Simulation summary

Formula	Case	Functional	d(Si-C) of the new bond, product [Å]	d(H-C) of the new bond, product [Å]
otherwise H-passivated 4H-SiC(0001) surface with bilayer-high steps	reaction SiH2Cl2(g) → SiHCl2* + H* (dissociative adsorption) at two neighbouring atoms of a step's edge (bare C and bare C), 2.62 nm² slab cell	r2SCAN+rVV10	1.90	1.10